Calculations on hexagonal S₂SnTi (space group P6₃/mmc, #194) with r²SCAN yield a titanium 3d density of states at the Fermi energy per eV per titanium atom of 0.70, a tin 5s density of states at the Fermi energy per eV per tin atom of 0.095, a tin 5p density of states at the Fermi energy per eV per tin atom of 0.27 and a sulfur 3p density of states at the Fermi energy per eV per sulfur atom of 0.064.
Calculations on CaLaPd2As2 (space group P-3m1) with r²SCAN yield an elastic tensor component C11 of 173 GPa, an elastic tensor component C12 of 101 GPa, an elastic tensor component C13 of 39.8 GPa, an elastic tensor component C33 of 108 GPa, an elastic tensor component C44 of 32.5 GPa and an elastic tensor component C14 of -7.8 GPa.
Calculations on tetragonal Al₂IrMn₄Ni (space group P4̄m2, #115) with r²SCAN yield a resistivity × MFP, worst axis of 23.2 ×10⁻¹⁶ Ω m² and a spin polarization of the current of -38 %.
Calculations on monoclinic OSc₂Se₂ (space group C2/m, #12) with r²SCAN yield a pressure coefficient of the band gap dE_g/dP of -43.9 meV/GPa, a calculated volume deformation potential of the band gap a_V of 2.85 eV, a calculated volume deformation potential of the minimum direct band gap of 1.55 eV and a bulk modulus under hydrostatic loading of 64.9 GPa.
Calculations on LaBi5 (space group Cmmm) with r2SCAN+rVV10 yield a density of states at the Fermi energy of 0.51 per eV per atom.
With r²SCAN, we obtain for cubic Ca₂H₆Mn (space group Fm3̄m, #225) a VB1–VB2 splitting in the spin channel of the VBM of 0.00 eV.
With r²SCAN, we obtain for monoclinic Au₂BaGa₅ (space group C2/m, #12) a mean Bader effective charge Q_B of Ba of 1.29 e, a mean Bader effective charge Q_B of Au of -1.08 e and a mean Bader effective charge Q_B of Ga of 0.17 e.
Calculations on monoclinic CuKS₃Y (space group P2₁/m, #11) with r2SCAN+rVV10 yield an imaginary dielectric function ε_2 (interband only) at 3 eV of 0.40 and an imaginary dielectric function ε_2 (interband only) at 5 eV of 4.0.